First-principles data

| Crystal | Space group | System | Method | Remark | Result |
|---|---|---|---|---|---|
| CuH2K | C2/m, monoclinic | V_Cu^{×} defect, 32-atom supercell | DFT-LDA | doubtful | total spin moment per cell 0.296 Bohr magnetons; maximum spin magnetic moment on a single atom 0.084 Bohr magnetons |
| MoSTe | P-6m2, hexagonal | Br_Te defect, 1 in every 8 substituted | optB88-vdW | doubtful | total spin moment per cell 0.004 Bohr magnetons; maximum spin magnetic moment on a single atom 0.001 Bohr magnetons |
| calcite CCaO3 | R-3c, rhombohedral | B_C defect, 1 in every 8 substituted | DFT-LDA | - | total spin moment per cell 0.981 Bohr magnetons; maximum spin magnetic moment on a single atom 0.282 Bohr magnetons |
| Ag2CrPd9 | P4/mmm, tetragonal | Fe_Cr defect, 1 in every 4 substituted | GGA-PBEsol | not the ground state; doubtful | total spin moment per cell 13.34 Bohr magnetons |
| rocksalt SeSn | Fm-3m, cubic | Co_Sn defect, 1 in every 16 substituted | r²SCAN+rVV10 | doubtful: the moment doesn't fit the electron count, so bands are partly filled on this k-mesh | total spin moment per cell 2.365 Bohr magnetons; maximum spin magnetic moment on a single atom 2.016 Bohr magnetons |
| LiO | C2/m, monoclinic | Mg_Li defect, 1 in every 24 substituted | r²SCAN | - | total spin moment per cell 1 Bohr magnetons; maximum spin magnetic moment on a single atom 0.472 Bohr magnetons |
| AgInS4Zn2 | I-42m, tetragonal | Sb_Zn defect, 1 in every 10 substituted | r²SCAN+D3(BJ) | - | total spin moment per cell 1 Bohr magnetons; maximum spin magnetic moment on a single atom 0.312 Bohr magnetons |
| CdHgTe2 | P3m1 | Bi substituting for Te (site 4 of 6), 1 in 24 | r²SCAN+D3(BJ) | doubtful: the moment doesn't fit the electron count, so bands are partly filled on this k-mesh | total spin moment per cell 0.555 Bohr magnetons; maximum spin magnetic moment on a single atom 0.120 Bohr magnetons |
| Li3HTeO4 | P21/m | neutral Te vacancy, 36-atom cell | DFT-LDA | - | total spin moment per cell 2 Bohr magnetons; maximum spin magnetic moment on a single atom 0.713 Bohr magnetons |
| wurtz-stannite CdGeLi2O4 | - | Bi_Ge defect, 1 in every 4 substituted | r²SCAN | - | total spin moment per cell 1 Bohr magnetons; maximum spin magnetic moment on a single atom 0.199 Bohr magnetons |
| tetragonal AgInS2 | - | Rh_In defect, 1 in every 8 substituted | DFT-LDA | doubtful: the moment doesn't fit the electron count, so bands are partly filled on this k-mesh | total spin moment per cell 0.815 Bohr magnetons; maximum spin magnetic moment on a single atom 0.397 Bohr magnetons |
| C2CaCdO6 | R-3, rhombohedral | Ag_Ca defect, 1 in every 4 substituted | DFT-LDA | - | total spin moment per cell 0.998 Bohr magnetons; maximum spin magnetic moment on a single atom 0.363 Bohr magnetons |
| ordered Sc0.5Al0.5N | Pm, monoclinic | V_N^{×} defect (site 1 of 8), 32-atom supercell | HSE | doubtful | total spin moment per cell 0.500 Bohr magnetons; maximum spin magnetic moment on a single atom 0.077 Bohr magnetons |
| MoSe3TeV | P3m1, trigonal | Bi_V defect, 1 in every 4 substituted | HSE | - | total spin moment per cell 4.363 Bohr magnetons; maximum spin magnetic moment on a single atom 1.514 Bohr magnetons |
| α-NiMoO4 | C2/m | Au substituting for Mo (site 2 of 2), 1 in 4 | GGA-PBEsol | doubtful: the moment doesn't fit the electron count, so bands are partly filled on this k-mesh | total spin moment per cell 6.846 Bohr magnetons; maximum spin magnetic moment on a single atom 1.511 Bohr magnetons |
| ordered KTe0.5Se1.5 | P2_1/c, monoclinic | Sb_Se defect (site 3 of 3), 1 in every 12 substituted | r²SCAN | - | total spin moment per cell 1 Bohr magnetons; maximum spin magnetic moment on a single atom 0.124 Bohr magnetons |
| Fe2Hf2Zn | P4/mbm, tetragonal | V_Hf^{×} defect, 30-atom supercell | HSE | doubtful | total spin moment per cell 25.38 Bohr magnetons |
| Cs2F5KOZr | I4mm, tetragonal | V_F^{×} defect (6-fold site), 30-atom supercell | r²SCAN | doubtful: two programs disagree under PBEsol | total spin moment per cell 1 Bohr magnetons |
| Co2MgO8V2 | C2/m, monoclinic | Ge_V defect, 1 in every 4 substituted | PBEsol+U | - | total spin moment per cell 13 Bohr magnetons; maximum spin magnetic moment on a single atom 2.872 Bohr magnetons |
| rocksalt CdSe | - | Er_Cd defect, 1 in every 16 substituted | PBEsol+U | - | total spin moment per cell 2.771 Bohr magnetons; maximum spin magnetic moment on a single atom 2.618 Bohr magnetons |
| GaGeNaS4 | I-4, tetragonal | Fe_Ge defect, 1 in every 4 substituted | DFT-LDA | - | total spin moment per cell 4 Bohr magnetons; maximum spin magnetic moment on a single atom 3.021 Bohr magnetons |
| Mg2O4Si | P-3m1, trigonal | Co_Si defect, 1 in every 6 substituted | r²SCAN+rVV10 | - | total spin moment per cell 5 Bohr magnetons; maximum spin magnetic moment on a single atom 2.944 Bohr magnetons |
| BaClNSr | R3m, rhombohedral | V_Sr^{×} defect, 28-atom supercell | GGA-PBEsol | - | total spin moment per cell 2 Bohr magnetons; maximum spin magnetic moment on a single atom 0.497 Bohr magnetons |
| Cu2ZnSnS4 | Pmn21 | Ta substituting for Sn, 1 in 4 | GGA-PBEsol | doubtful: the moment doesn't fit the electron count, so bands are partly filled on this k-mesh | total spin moment per cell 0.598 Bohr magnetons; maximum spin magnetic moment on a single atom 0.232 Bohr magnetons |
| Ni3O8V2 | Cmce, orthorhombic | Zn_V defect, 1 in every 4 substituted | optPBE-vdW | - | total spin moment per cell 8.999 Bohr magnetons; maximum spin magnetic moment on a single atom 1.425 Bohr magnetons |
| CrI3 | - | Ti substituting for Cr in a sheet, 1 in 8 | mBEEF | - | total spin moment per cell 22 Bohr magnetons; maximum spin magnetic moment on a single atom 3.261 Bohr magnetons |
| Be2Zn3SSe4 | I-4m2 | neutral Zn-on-S antisite, 50-atom cell | r²SCAN+rVV10 | - | total spin moment per cell 2 Bohr magnetons; maximum spin magnetic moment on a single atom 0.213 Bohr magnetons |
| ordered GaTe0.25S0.75 | P3m1, trigonal | Te_Ga^{×} defect (site 4 of 4), 32-atom supercell | HSE06+D3(BJ) | - | total spin moment per cell 1 Bohr magnetons; maximum spin magnetic moment on a single atom 0.251 Bohr magnetons |
| Ga4O7Sr | C2/c, monoclinic | As_O defect (site 4 of 4), 1 in every 14 substituted | r²SCAN | - | total spin moment per cell 1 Bohr magnetons; maximum spin magnetic moment on a single atom 0.357 Bohr magnetons |
| CrO4ScZn | Imma, orthorhombic | Sc_Zn^{×} defect, 28-atom supercell | PBE0 | doubtful | total spin moment per cell 0.000 Bohr magnetons; maximum spin magnetic moment on a single atom 2.773 Bohr magnetons |
| BaO3Zr | I4/mcm, tetragonal | Ir_Zr defect, 1 in every 6 substituted | GGA-PBEsol | doubtful: the moment doesn't fit the electron count, so bands are partly filled on this k-mesh | total spin moment per cell 0.875 Bohr magnetons; maximum spin magnetic moment on a single atom 0.429 Bohr magnetons |
| fergusonite NbO4Y | C2/c, monoclinic | H_O defect (4-fold site), 1 in every 16 substituted | GGA-PBEsol | - | total spin moment per cell 0.999 Bohr magnetons; maximum spin magnetic moment on a single atom 0.451 Bohr magnetons |